Task: estimate the r²SCAN+rVV10 result for a shorted FeCAP made of (001)-oriented Pca21 Hf0.5Zr0.5O2 and Cu(111) electrodes (8 cation planes thick, ordered alloy, fcc Cu strained to fit the film, abrupt single-domain model, polarization counted from cubic fluorite, polarized from bottom to top, with one O moved from the film's outermost layer into the electrode at the bottom interface, one per 79 Å², neutral cell) (remark: this method missed its lab check; the moved atom left the layer that it was put in; includes the electrode's rearranging).
Answer: O transfer energy from the film into the electrode 0.44 eV